DFT results

According to PBEsol, a free-standing 2D crystal of INU has a lattice constant a of 3.847 Å, a mean distance to the nearest neighbour of 2.598 Å and a height between the outermost atoms of 6.098 Å. According to OFR2, tetragonal Au₃Cr₂Cu (space group P4/mmm, tetragonal) (on the lattice of Cr2Co3Cu) has a calculated band gap of 0.00 eV. According to HSE06, tetragonal CdS (space group P4₂/mnm, tetragonal) has a calculated smallest direct gap of 2.290 eV. Experimentally, CdS (P63mc) has a band gap of 2.41 eV. According to HSE06, AgCuZnSnTe4 (space group Ama2) has a density of states within about 0.4 eV of the Fermi level of 0.125 states/eV per atom. According to rev-vdW-DF2, 3R-NbS2 (space group R3m) (+1% uniaxial strain along [11-20]) has a volume of 19.3 Å³/atom. At the r2SCAN+D3(BJ) level, trigonal Pt₄S₇Se₃Ta (space group P3m1, trigonal) (+4.5% shear strain between [1-100] and [0001]) shows a mean distance to the nearest neighbour of 2.430 Å, a shortest distance from Se to its first shell of neighbours of 2.470 Å and a longest distance from Se to its first shell of neighbours of 2.617 Å. At the LDA level, CrFe3 (space group Pmmn) shows a density of states within about 0.2 eV of the Fermi level of 1.328 states/eV per atom. According to MACE-MPA-0 (machine-learned potential), D024 Pd₃Zr has a lowest optical phonon at the zone centre (negative if imaginary) of 73.00 cm⁻¹. At the PBEsol level, cubic ordered SnAs₀.₇₅P₀.₂₅ (space group Pm3̄m, cubic) shows a shear modulus (Hill average) of 41.04 GPa, a Young's modulus (Hill average) of 104.2 GPa, an elastic constant C11 of 164.2 GPa, an elastic constant C12 of 31.22 GPa, an elastic constant C44 of 29.40 GPa and a Poisson's ratio (Hill average) of 0.270. At the evGW0@r2SCAN level, Rb2Si2Se5 (space group C2/c) shows a calculated smallest direct gap of 4.388 eV. At the r2SCAN+D3(BJ)-ATM level, tetragonal NbSbTiZr (space group I4/mmm, tetragonal) shows a formation energy of -0.41 eV/atom. According to PBEsol, monoclinic MgPb₃Sr₂ (space group Cm, monoclinic) has a shear modulus (Hill average) of 14.18 GPa, a Young's modulus (Hill average) of 37.21 GPa, a Poisson's ratio (Hill average) of 0.312, a longitudinal speed of sound in a polycrystal of 2.684 km/s, a transverse speed of sound in a polycrystal of 1.403 km/s and an elastic Debye temperature of 147.9 K. At the SevenNet-l3i5 (machine-learned potential) level, monoclinic O₈Sb₂SnSr (space group C2/m, monoclinic) shows a bulk modulus of 36 GPa. At the HSE06@PBE level, rhombohedral CdO₃Sn (space group R32, rhombohedral) (on the lattice of ZnSnO3) shows a calculated band gap of 2.62 eV. Experimentally, unstrained CdO3Sn (perovskite) has a band gap of 3.0 eV. At the r²SCAN level, cubic ordered Mg₀.₂₅Zn₀.₇₅Po (space group P4̄3m, cubic) shows a hole mass (harmonic mean over directions) of 0.086 m_e, a shear modulus (Hill average) of 16.68 GPa, a Young's modulus (Hill average) of 43.82 GPa, an elastic constant C11 of 53.69 GPa and an elastic constant C12 of 31.84 GPa. At the PBEsol level, cubic CeInPt₄ (space group F4̄3m, cubic) shows a density of states within about 0.2 eV of the Fermi level of 0.776 states/eV per atom. According to PET-OMat-S (machine-learned potential), hexagonal Ag₆CaLa₂ (space group P6/mmm, hexagonal) has an elastic constant C44 of 15.50 GPa, a Poisson's ratio (Hill average) of 0.367, a longitudinal speed of sound in a polycrystal of 2.999 km/s, a transverse speed of sound in a polycrystal of 1.375 km/s and an elastic Debye temperature of 158.2 K. At the Tersoff (force field) level, SiGe3 (space group P3m1) (-1.5% biaxial strain in the (0001) plane) shows an energy relative to the unstrained cell of 6.090 meV/atom and a mean in-plane stress, positive in tension of -3.032 GPa. According to HSE06, rhombohedral BeGeI₆KNa (space group R3, rhombohedral) has a formation energy of -0.94 eV/atom. At the r²SCAN level, tetragonal Al₈CoPt₂Ru₅ (space group I4/mmm, tetragonal) (-1% biaxial strain in the (100) plane) shows a volume of 13.1 Å³/atom. According to LDA, ScMn2B6 (space group Immm) (spins ferromagnetic) has a density of states within about 0.4 eV of the Fermi level of 0.467 states/eV per atom, a spin polarisation near the Fermi level of 4.17 % and a largest spin moment on one atom of 0.436 μB. At the PET-OMAD-S (machine-learned potential) level, orthorhombic ordered Sn₀.₅Ge₀.₅InP₂ (space group Fmm2, orthorhombic) shows a formation energy of -0.04 eV/atom. According to r²SCAN, Tb2O2Te (space group I4/mmm) has a formation energy of -3.25 eV/atom. At the HSE06 level, monoclinic Cu₂HgS₂SeSnTe (space group Cm, monoclinic) shows a volume of 24.5 Å³/atom. According to r²SCAN, antifluorite GeMg₂ has a lattice constant a of 6.354 Å, a density of 3.138 g/cm³ and a mean distance to the nearest neighbour of 2.752 Å. Experimentally, it has a = 6.38 Å (antifluorite, 298 K) and a density of 3.08 g/cm³ (antifluorite). At the SCAN level, orthorhombic Li₃Nb₂Pt (space group Pmm2, orthorhombic) (on the lattice of Nb2PtPd3) shows a calculated band gap of 0.00 eV. According to HSE06, tetragonal Al₄Cu₂MoNb (space group P4̄m2, tetragonal) has a density of states within about 0.4 eV of the Fermi level of 0.458 states/eV per atom. According to HSE06, Na2InGaS4 (space group Amm2) has a mean electron effective mass of 0.25 m_e. According to HISS, cubic AuW₃ (space group Pm3̄n, cubic) (+1.6% uniaxial strain along [111], other dimensions held) (remark: doubtful) has a density of states within about 0.2 eV of the Fermi level of 0.577 states/eV per atom. According to HSE06, tetragonal AgBr₇Cs₂ (space group I4/mmm, tetragonal) (on the lattice of Rb2AgBr7) has a calculated smallest direct gap of 1.312 eV and a hole mass (harmonic mean over directions) of 0.564 m_e. At the HSE12s level, orthorhombic Cu₃Ni₅ (space group Cmmm, orthorhombic) shows a net magnetic moment of 0.64 μB/atom. According to AM05, hexagonal Cu₂SbSn (space group P6̄m2, hexagonal) has a volume of 18.6 Å³/atom.